Calculated properties

alpha-quartz SiO2 (P3221), Al on Si's site next to interstitial Na, charge 0, C1 symmetry / HSE06 at r2SCAN's lattice / mean distance from Al to 4 O neighbours (for the defect's Al): 1.734 Å
InGaZnO4 (P2/m), Al on Zn's site, Ga and Zn ordered in rows, charge +1, Cs symmetry / PBEsol at r2SCAN's lattice / mean distance from Al to 4 O neighbours (for the defect's Al): 1.828 Å